DFT results

Q: What does PBE+D3(BJ) give for B3InN4 (space group Pmm2, #25)?
A: The mass density is 3.776 g/cm^3, the average nearest-neighbor distance is 1.491 Å, the a-axis length is 2.654 Å, the unit cell dimension b is 6.091 Å, the length of lattice vector c is 5.530 Å and the mean distance between the indium site and the 3 closest atoms is 1.987 Å.

Task: estimate the rev-vdW-DF2 result for InPbS (space group R-3m, #166).
Answer: enthalpy of formation -0.24 eV atom⁻¹

Q: What does PBE+D3(BJ) give for InGaSSe (space group P3m1)?
A: The a-axis length is 3.814 Å, the length of lattice vector c is 16.10 Å, the mass density is 4.840 g/cm^3 and the average nearest-neighbor distance is 2.505 Å.

Q: What does SCAN give for GaInO6Sc2 (space group R3, #146)?
A: The calculated energy gap is 3.58 eV.